Computed values

Calculations on Ti at the Σ5 (210)[001] symmetric tilt grain boundary in fcc Rh (substituting for Rh, 6.19 solute atoms per nm²) with DFT-r2SCAN yield a d_min(Ti-Rh) of 2.55 Å, a net Bader charge of the Ti solute atom of 1.54 e and an extra boundary-normal displacement of the grains compared with the clean boundary (positive = expansion) of 0.01 Å.